Crystal; Symmetry; Case; Method; Calculated energy gap [eV]
ordered Sn₀.₂₅Si₀.₇₅O₂; Cmmm; -; GLLB-SC; 6.16
antimony tritelluride (Sb₂Te₃); -; sheet; revPBE+D3(BJ); 0.91
ZnLiCsF₄; P4/mmm; at 2 GPa; r2SCAN meta-GGA; 4.71
Al₈WTi₃; Amm2; -; DFT (PBE); 0.00